Simulation summary

r²SCAN predicts that an O atom (bonded to 3 In; 3.57 Å from the defect) at interstitial H (charge +1; as a hydroxyl; nearest metals In at 2.8 Å, In at 2.9 Å, In at 2.9 Å, In at 3.0 Å and In at 3.0 Å) in amorphous In-Ga-Zn oxide (In:Ga:Zn = 10:1:1) (remark: not checked against measurements; a learned potential made the glass; includes a lasting rearrangement of the glass; without the cell's charged background, about 0.2 eV higher per unit of positive charge; with the core hole its sign may differ) has an O 1s XPS binding energy shift (initial-state approximation) referenced to the mean of all O sites in the defect-free film of -0.82 eV and a defect-induced initial-state shift in the O 1s binding energy of the same atom of 0.16 eV.

r²SCAN gives an O atom (bonded to 1 Ga and 3 Zn; 2.68 Å from the defect) at interstitial H (charge +1; as a hydroxyl; nearest metals Zn at 2.3 Å, Zn at 2.4 Å, Zn at 2.5 Å, Ga at 2.8 Å and Zn at 2.8 Å) in amorphous In-Ga-Zn oxide (In:Ga:Zn = 1:3:6) (remark: not checked against measurements; a learned potential made the glass; without the cell's charged background, about 0.2 eV higher per unit of positive charge; with the core hole its sign may differ) an O 1s XPS binding energy shift (initial-state approximation) referenced to the mean of all O sites in the defect-free film of 0.35 eV and a defect-induced initial-state shift in the O 1s binding energy of the same atom of 0.28 eV.

r²SCAN predicts that an O atom (neighbours Ga at 1.89 Å (which has 4 O), Ga at 1.90 Å (4 O), Ga at 2.02 Å (5 O), Ga at 2.05 Å (5 O); 3.69 Å from the defect) at an O vacancy (charge +2; the missing O was bonded to 3 Ga; nearest metals Ga at 1.8 Å, Ga at 1.9 Å, Ga at 2.6 Å, Ga at 3.2 Å and Ga at 3.3 Å) in amorphous gallium-zinc oxide (5:1 Ga:Zn) (remark: not checked against measurements; a learned potential made the glass; includes a lasting rearrangement of the glass; without the cell's charged background, about 0.2 eV higher per unit of positive charge; with the core hole its sign may differ) has an O 1s XPS binding energy shift (initial-state approximation) referenced to the mean of all O sites in the defect-free film of 0.98 eV and a defect-induced initial-state shift in the O 1s binding energy of the same atom of 0.78 eV.

r²SCAN predicts that an O atom (bonded to 1 In and 2 Ga; 3.00 Å from the defect) at an O vacancy holding one H (charge -1; as H on metal; the missing O was bonded to 2 In and 1 Ga; nearest metals Ga at 1.9 Å, In at 2.2 Å, In at 2.3 Å, In at 3.0 Å and In at 3.6 Å) in amorphous In-Ga oxide (In:Ga = 2:1) (remark: not checked against measurements; a learned potential made the glass; it may ionize in a larger cell; metals trap two of the electrons, and in HSE06 such forms are almost never as stable as charge +1; includes a lasting rearrangement of the glass; without the cell's charged background, about 0.2 eV higher per unit of positive charge; with the core hole its sign may differ) has an O 1s XPS binding energy shift (initial-state approximation) referenced to the mean of all O sites in the defect-free film of 0.50 eV and a defect-induced initial-state shift in the O 1s binding energy of the same atom of 0.07 eV.

r²SCAN gives an O atom (bonded to 1 In and 2 Ga; 2.82 Å from the defect) at interstitial H (charge -1; as H on metal; nearest metals Ga at 1.6 Å, Ga at 2.3 Å, Ga at 2.4 Å, Ga at 2.9 Å and In at 3.2 Å) in amorphous indium-gallium oxide (1:5 In:Ga) (remark: not checked against measurements; a learned potential made the glass; usually not the lowest form at this charge; without the cell's charged background, about 0.2 eV higher per unit of positive charge; with the core hole its sign may differ) an O 1s XPS binding energy shift (initial-state approximation) referenced to the mean of all O sites in the defect-free film of -0.51 eV and a defect-induced initial-state shift in the O 1s binding energy of the same atom of 0.02 eV.

r²SCAN predicts that an O atom (bonded to 2 Ga and 1 Zn; 2.92 Å from the defect) at interstitial H (charge -1; as H on metal; nearest metals Ga at 1.6 Å, Zn at 2.1 Å, Ga at 2.9 Å, Zn at 3.0 Å and Zn at 3.3 Å) in amorphous gallium-zinc oxide (1:1 Ga:Zn) (remark: not checked against measurements; a learned potential made the glass; usually not the lowest form at this charge; without the cell's charged background, about 0.2 eV higher per unit of positive charge; with the core hole its sign may differ) has an O 1s XPS binding energy shift (initial-state approximation) referenced to the mean of all O sites in the defect-free film of -0.40 eV and a defect-induced initial-state shift in the O 1s binding energy of the same atom of -0.11 eV.

r²SCAN predicts that an O atom (bonded to 4 Zn; 2.81 Å from the defect) at an O vacancy (charge +2; the missing O was bonded to 5 Zn; nearest metals Zn at 2.3 Å, Zn at 2.3 Å, Zn at 2.4 Å, Zn at 2.6 Å and Zn at 2.7 Å) in amorphous gallium-zinc oxide (1:5 Ga:Zn) (remark: not checked against measurements; a learned potential made the glass; includes a lasting rearrangement of the glass; without the cell's charged background, about 0.2 eV higher per unit of positive charge; with the core hole its sign may differ) has an O 1s XPS binding energy shift (initial-state approximation) referenced to the mean of all O sites in the defect-free film of 0.12 eV and a defect-induced initial-state shift in the O 1s binding energy of the same atom of 0.22 eV.

r²SCAN gives an O atom (bonded to 1 In and 2 Ga; 3.73 Å from the defect) at interstitial H (charge -1; as a hydroxyl; nearest metals Ga at 2.4 Å, In at 2.4 Å, Ga at 2.5 Å, Zn at 2.6 Å and Ga at 2.7 Å) in amorphous 1:4:1 indium-gallium-zinc oxide (remark: not checked against measurements; a learned potential made the glass; metals trap two of the electrons, and in HSE06 such forms are almost never as stable as charge +1; without the cell's charged background, about 0.2 eV higher per unit of positive charge; with the core hole its sign may differ) an O 1s XPS binding energy shift (initial-state approximation) referenced to the mean of all O sites in the defect-free film of 0.09 eV and a defect-induced initial-state shift in the O 1s binding energy of the same atom of -0.40 eV.

r²SCAN predicts that an O atom (bonded to 1 In and 3 Zn; 2.76 Å from the defect) at two interstitial H from a split H2 (charge 0; as one H on metal and a hydroxyl; the metals nearest to either H are Zn at 1.6 Å, Zn at 1.7 Å, Zn at 2.5 Å, Zn at 2.5 Å and In at 2.7 Å) in amorphous indium-zinc oxide (1:3 In:Zn) (remark: not checked against measurements; a learned potential made the glass; includes a lasting rearrangement of the glass; with the core hole its sign may differ) has an O 1s XPS binding energy shift (initial-state approximation) referenced to the mean of all O sites in the defect-free film of 0.13 eV and a defect-induced initial-state shift in the O 1s binding energy of the same atom of 0.15 eV.

r²SCAN gives an O atom (bonded to 1 In and 2 Ga; 3.44 Å from the defect) at an O vacancy holding one H (charge +1; as H on metal; the missing O was bonded to 3 In; nearest metals In at 2.0 Å, In at 2.1 Å, In at 2.4 Å, Ga at 3.1 Å and Zn at 3.3 Å) in amorphous 2:3:1 indium-gallium-zinc oxide (remark: not checked against measurements; a learned potential made the glass; without the cell's charged background, about 0.2 eV higher per unit of positive charge; with the core hole its sign may differ) an O 1s XPS binding energy shift (initial-state approximation) referenced to the mean of all O sites in the defect-free film of -0.51 eV and a defect-induced initial-state shift in the O 1s binding energy of the same atom of -0.07 eV.

r²SCAN gives an O atom (bonded to 4 In; 3.82 Å from the defect) at interstitial H (charge -1; as a hydroxyl; nearest metals In at 2.5 Å, In at 2.5 Å, In at 2.6 Å, In at 2.8 Å and In at 3.2 Å) in amorphous indium-gallium oxide (3:1 In:Ga) (remark: not checked against measurements; a learned potential made the glass; metals trap two of the electrons, and in HSE06 such forms are almost never as stable as charge +1; includes a lasting rearrangement of the glass; without the cell's charged background, about 0.2 eV higher per unit of positive charge; with the core hole its sign may differ) an O 1s XPS binding energy shift (initial-state approximation) referenced to the mean of all O sites in the defect-free film of -0.20 eV and a defect-induced initial-state shift in the O 1s binding energy of the same atom of -0.20 eV.

r²SCAN gives an O atom (bonded to 2 In and 2 Zn; 3.35 Å from the defect) at an O vacancy (charge +2; the missing O was bonded to 3 In and 1 Zn; nearest metals In at 2.3 Å, In at 2.3 Å, In at 2.4 Å, Zn at 2.8 Å and Zn at 3.3 Å) in amorphous 2:1:3 indium-gallium-zinc oxide (remark: not checked against measurements; a learned potential made the glass; without the cell's charged background, about 0.2 eV higher per unit of positive charge; with the core hole its sign may differ) an O 1s XPS binding energy shift (initial-state approximation) referenced to the mean of all O sites in the defect-free film of -0.05 eV and a defect-induced initial-state shift in the O 1s binding energy of the same atom of -0.11 eV.

r²SCAN gives an O atom (bonded to 2 Ga and 1 Zn; 1.76 Å from the defect) at interstitial H (charge +1; as a hydroxyl; nearest metals Ga at 2.4 Å, In at 2.5 Å, In at 2.5 Å, Zn at 2.7 Å and Ga at 2.9 Å) in amorphous 1:3:2 indium-gallium-zinc oxide (remark: not checked against measurements; a learned potential made the glass; without the cell's charged background, about 0.2 eV higher per unit of positive charge; with the core hole its sign may differ) an O 1s XPS binding energy shift (initial-state approximation) referenced to the mean of all O sites in the defect-free film of 0.25 eV and a defect-induced initial-state shift in the O 1s binding energy of the same atom of 0.32 eV.

r²SCAN gives an O atom (bonded to 2 Ga and 1 Zn; 2.95 Å from the defect) at interstitial H (charge +1; as a hydroxyl; nearest metals Ga at 2.5 Å, In at 2.6 Å, In at 2.7 Å, In at 2.8 Å and In at 2.8 Å) in amorphous 3:2:1 indium-gallium-zinc oxide (remark: not checked against measurements; a learned potential made the glass; without the cell's charged background, about 0.2 eV higher per unit of positive charge; with the core hole its sign may differ) an O 1s XPS binding energy shift (initial-state approximation) referenced to the mean of all O sites in the defect-free film of -0.20 eV and a defect-induced initial-state shift in the O 1s binding energy of the same atom of -0.17 eV.

r²SCAN predicts that an O atom (bonded to 3 In and 1 Zn; 3.03 Å from the defect) at an O vacancy (charge +2; the missing O was bonded to 2 In and 2 Zn; nearest metals Zn at 2.1 Å, In at 2.3 Å, Zn at 2.5 Å, In at 3.0 Å and In at 3.6 Å) in amorphous indium-zinc oxide (1:1 In:Zn) (remark: not checked against measurements; a learned potential made the glass; includes a lasting rearrangement of the glass; without the cell's charged background, about 0.2 eV higher per unit of positive charge; with the core hole its sign may differ) has an O 1s XPS binding energy shift (initial-state approximation) referenced to the mean of all O sites in the defect-free film of 0.29 eV and a defect-induced initial-state shift in the O 1s binding energy of the same atom of 0.21 eV.

r²SCAN gives an O atom (of a hydroxyl; neighbours Ga at 1.87 Å (which has 4 O), Ga at 2.00 Å (5 O); H at 0.982 Å; 0.98 Å from the defect) at interstitial H (charge -1; as a hydroxyl; nearest metals Ga at 2.3 Å, Ga at 2.4 Å, Ga at 2.6 Å, Ga at 3.0 Å and In at 3.3 Å) in amorphous indium-gallium oxide (1:2 In:Ga) (remark: not checked against measurements; a learned potential made the glass; metals trap two of the electrons, and in HSE06 such forms are almost never as stable as charge +1; without the cell's charged background, about 0.2 eV higher per unit of positive charge; with the core hole its sign may differ) an O 1s XPS binding energy shift (initial-state approximation) referenced to the mean of all O sites in the defect-free film of 0.67 eV and a defect-induced initial-state shift in the O 1s binding energy of the same atom of 0.82 eV.

r²SCAN predicts that an O atom (bonded to 4 In; 3.00 Å from the defect) at an O vacancy holding one H (charge -1; as H on metal; the missing O was bonded to 2 In, 1 Ga and 1 Zn; nearest metals Zn at 2.0 Å, Ga at 2.1 Å, In at 2.3 Å, In at 2.5 Å and In at 3.2 Å) in amorphous In-Ga-Zn oxide (In:Ga:Zn = 3:1:1) (remark: not checked against measurements; a learned potential made the glass; it may ionize in a larger cell; metals trap two of the electrons, and in HSE06 such forms are almost never as stable as charge +1; without the cell's charged background, about 0.2 eV higher per unit of positive charge; with the core hole its sign may differ) has an O 1s XPS binding energy shift (initial-state approximation) referenced to the mean of all O sites in the defect-free film of 0.12 eV and a defect-induced initial-state shift in the O 1s binding energy of the same atom of 0.01 eV.

r²SCAN gives an O atom (bonded to 1 Ga and 2 Zn; to 1 In, 1 Ga and 2 Zn without the defect; 3.21 Å from the defect) at an O vacancy with one H 3.5 Å away (charge -1; as H on metal; the missing O was bonded to 3 In and 1 Zn; the metals nearest to the vacant site are Zn at 1.5 Å, Zn at 1.7 Å, Zn at 1.8 Å, Zn at 2.4 Å and Zn at 3.2 Å) in amorphous InGaZnO4 (remark: not checked against measurements; a learned potential made the glass; metals trap two of the electrons, and in HSE06 such forms are almost never as stable as charge +1; includes a lasting rearrangement of the glass; without the cell's charged background, about 0.2 eV higher per unit of positive charge; with the core hole its sign may differ) an O 1s XPS binding energy shift (initial-state approximation) referenced to the mean of all O sites in the defect-free film of 0.06 eV and a defect-induced initial-state shift in the O 1s binding energy of the same atom of -0.40 eV.

r²SCAN predicts that an O atom (bonded to 2 Ga and 1 Zn; 3.79 Å from the defect) at an O vacancy (charge +2; the missing O was bonded to 2 In, 1 Ga and 1 Zn; nearest metals Ga at 2.1 Å, In at 2.3 Å, Zn at 2.6 Å, In at 3.1 Å and Zn at 3.3 Å) in amorphous In-Ga-Zn oxide (In:Ga:Zn = 1:2:1) (remark: not checked against measurements; a learned potential made the glass; without the cell's charged background, about 0.2 eV higher per unit of positive charge; with the core hole its sign may differ) has an O 1s XPS binding energy shift (initial-state approximation) referenced to the mean of all O sites in the defect-free film of -0.15 eV and a defect-induced initial-state shift in the O 1s binding energy of the same atom of -0.10 eV.

r²SCAN predicts that an O atom (of a hydroxyl; neighbours In at 2.06 Å (which has 6 O), In at 2.12 Å (6 O); H at 0.999 Å; 1.0 Å from the defect) at interstitial H (charge -1; as a hydroxyl; nearest metals Zn at 2.6 Å, In at 2.6 Å, In at 2.9 Å, In at 2.9 Å and In at 3.0 Å) in amorphous In-Ga-Zn oxide (In:Ga:Zn = 2:1:2) (remark: not checked against measurements; a learned potential made the glass; it may ionize in a larger cell; metals trap two of the electrons, and in HSE06 such forms are almost never as stable as charge +1; without the cell's charged background, about 0.2 eV higher per unit of positive charge; with the core hole its sign may differ) has an O 1s XPS binding energy shift (initial-state approximation) referenced to the mean of all O sites in the defect-free film of -0.44 eV and a defect-induced initial-state shift in the O 1s binding energy of the same atom of 0.19 eV.

r²SCAN predicts that an O atom (bonded to 3 In; to 3 In and 1 Zn without the defect; 2.77 Å from the defect) at an O vacancy holding one H (charge +1; as H on metal; the missing O was bonded to 3 In; nearest metals In at 2.0 Å, In at 2.3 Å, In at 2.4 Å, In at 3.1 Å and In at 3.2 Å) in amorphous indium-zinc oxide (2:1 In:Zn) (remark: not checked against measurements; a learned potential made the glass; the structure isn't a minimum in HSE06; without the cell's charged background, about 0.2 eV higher per unit of positive charge; with the core hole its sign may differ) has an O 1s XPS binding energy shift (initial-state approximation) referenced to the mean of all O sites in the defect-free film of -0.21 eV and a defect-induced initial-state shift in the O 1s binding energy of the same atom of 0.08 eV.

r²SCAN gives an O atom (neighbours Ga at 1.94 Å (which has 4 O), Ga at 1.97 Å (4 O), Zn at 2.05 Å (4 O), In at 2.28 Å (6 O); 3.81 Å from the defect) at an O vacancy with one H 3.6 Å away (charge -1; as H on metal; the missing O was bonded to 2 In and 2 Zn; the metals nearest to the vacant site are In at 1.8 Å, In at 2.1 Å, Zn at 2.3 Å, Zn at 2.4 Å and In at 3.5 Å) in amorphous 1:1:4 indium-gallium-zinc oxide (remark: not checked against measurements; a learned potential made the glass; it may ionize in a larger cell; metals trap two of the electrons, and in HSE06 such forms are almost never as stable as charge +1; without the cell's charged background, about 0.2 eV higher per unit of positive charge; with the core hole its sign may differ) an O 1s XPS binding energy shift (initial-state approximation) referenced to the mean of all O sites in the defect-free film of 0.44 eV and a defect-induced initial-state shift in the O 1s binding energy of the same atom of 0.56 eV.

r²SCAN predicts that an O atom (of a hydroxyl; neighbours In at 2.22 Å (which has 6 O), In at 2.23 Å (6 O); H at 0.968 Å; 0.97 Å from the defect) at interstitial H (charge -1; as a hydroxyl; nearest metals In at 2.5 Å, In at 2.6 Å, In at 2.8 Å, In at 2.9 Å and In at 3.3 Å) in amorphous In-Zn oxide (In:Zn = 1:2) (remark: not checked against measurements; a learned potential made the glass; metals trap two of the electrons, and in HSE06 such forms are almost never as stable as charge +1; includes a lasting rearrangement of the glass; without the cell's charged background, about 0.2 eV higher per unit of positive charge; with the core hole its sign may differ) has an O 1s XPS binding energy shift (initial-state approximation) referenced to the mean of all O sites in the defect-free film of 0.72 eV and a defect-induced initial-state shift in the O 1s binding energy of the same atom of 0.87 eV.

r²SCAN gives an O atom (bonded to 2 Ga and 1 Zn; 2.63 Å from the defect) at an O vacancy holding one H (charge -1; as H on metal; the missing O was bonded to 3 Ga; nearest metals Ga at 1.5 Å, Ga at 1.7 Å, Ga at 2.1 Å, Zn at 3.6 Å and Ga at 3.6 Å) in amorphous gallium-zinc oxide (2:1 Ga:Zn) (remark: not checked against measurements; a learned potential made the glass; metals trap two of the electrons; without the cell's charged background, about 0.2 eV higher per unit of positive charge; with the core hole its sign may differ) an O 1s XPS binding energy shift (initial-state approximation) referenced to the mean of all O sites in the defect-free film of -0.01 eV and a defect-induced initial-state shift in the O 1s binding energy of the same atom of -0.22 eV.